Computed values

Mg2Cd2ZnTe5 (space group R3m) by PET-OMat-S (machine-learned potential) → energy of formation -0.62 eV/atom
tetragonal Cu₂O₄Si (space group I4̄2d) by HSE06 (remark: doubtful) → energy of formation -1.53 eV/atom
tetragonal Mg₂S₄SeZn₃ (space group I4̄m2) by PET-MAD-S 1.6 (machine-learned potential) → energy of formation -1.23 eV/atom
monoclinic Ba₂Cl₂O₂Zn (space group C2/m) by r²SCAN+D3(BJ)-ATM → energy of formation -2.59 eV/atom
rhombohedral AuFRb₂ (space group R3̄m) by GAM → energy of formation -1.45 eV/atom
Sc2O2Se (space group P-3m1) by MACE-MPA-0 (machine-learned potential) → energy of formation -3.04 eV/atom
Sn3Ge7 (space group R3m) by PBEsol → energy of formation 0.07 eV/atom
orthorhombic Pt₂Ta (space group Cmcm) by PET-OMat-S (machine-learned potential) (remark: doubtful) → energy of formation -0.76 eV/atom
tetragonal HfNb₂Pt (space group P4₂/mmc) by HSE06 (remark: doubtful: it includes the strain energy of another functional's geometry) → energy of formation -0.54 eV/atom
Rb2Ag2SeTe (space group P-6m2) by HSE06 (remark: doubtful: it includes the strain energy of another functional's geometry) → energy of formation -0.77 eV/atom
tetragonal CuHfSn (space group P4/nmm) by SevenNet-l3i5 (machine-learned potential) (remark: doubtful: it relaxed to a cell whose proportions differ from the given one's by over 8%) → energy of formation -0.20 eV/atom
rhombohedral As₂BaO₁₁Sb₂ (space group R3̄m) by PBEsol → energy of formation -1.51 eV/atom
orthorhombic AlCo₃Mn₂ (space group Cmmm) by BEEF-vdW → energy of formation -0.25 eV/atom
tetragonal AgAu₆LiZn₄ (space group I4/mmm) by PET-OMAD-S (machine-learned potential) (remark: doubtful: it relaxed to a cell whose proportions differ from the given one's by over 8%) → energy of formation -0.26 eV/atom
monoclinic F₈MgNb₂O₂ (space group C2/m) by r²SCAN+D3(BJ) → energy of formation -3.33 eV/atom
CdHg3Te4 (space group I-42m) by SOGGA → energy of formation -0.17 eV/atom
rhombohedral Hg₄MgS₃Te₂ (space group R3m) by r²SCAN+rVV10 → energy of formation -0.35 eV/atom
Ti3TaSe6Te2 (space group P2/m) by rVV10 → energy of formation -0.88 eV/atom
tetragonal GaLaMg₂Pt (space group I4mm) by rVV10 → energy of formation -0.67 eV/atom
orthorhombic Ni₃PdV₂ (space group Pmm2) by OFR2 → energy of formation -0.24 eV/atom
InGa3AsSb3 (space group Cm) by r2SCAN → energy of formation 0.04 eV/atom
rhombohedral Mg₂Pb₂S₃Se (space group R3m) by PET-OMat-S (machine-learned potential) → energy of formation -0.83 eV/atom
hexagonal Cl₃I₃La₂ (space group P6̄) by RPA@r²SCAN (remark: doubtful: it includes the strain energy of another functional's geometry) → energy of formation -2.28 eV/atom
orthorhombic CTaTi (space group Pmmn) by HSE06 (remark: doubtful: it includes the strain energy of another functional's geometry) → energy of formation -0.69 eV/atom
monoclinic Mo₂TaV (space group C2/m) by r2SCAN → energy of formation -0.08 eV/atom
AuSn (space group Pnma) by LDA (remark: doubtful: it includes the strain energy of another functional's geometry) → energy of formation -0.19 eV/atom; vs experimental value: AuSn (nickel arsenide structure, P63/mmc): formation enthalpy -31 kJ/mol
monoclinic Cl₂INNi₃ (space group Pm) by r2SCAN (remark: doubtful) → energy of formation -0.31 eV/atom
monoclinic Hf₂NbS₄Se₄Ta (space group C2/m) by vdW-DF (remark: doubtful: it includes the strain energy of another functional's geometry) → energy of formation -1.25 eV/atom
WNb2S2Se4 (space group P3m1) by HSE06 (remark: doubtful: it includes the strain energy of another functional's geometry) → energy of formation -0.76 eV/atom
monoclinic Cd₆SSe₅ (space group C2/m) by PBEsol → energy of formation -0.49 eV/atom
trigonal CrSe₂Ti (space group P3̄1m) by N12 (remark: doubtful) → energy of formation -0.62 eV/atom
orthorhombic As₂Nb₅P₄Ta (space group Imm2) by r2SCAN → energy of formation -0.98 eV/atom